DFT results

| Crystal | Symmetry | Case | Theory | r_min(Li–Sb), charge state q = -1 [Å] | off-center distance of the Li dopant, charge state -1 [Å] |
|---|---|---|---|---|---|
| GaAlSb₂ | P4̄m2, #115 | Li_{Ga}, alloy with an ordered atomic arrangement | hybrid DFT (HSE06) | 2.60 | 0.02 |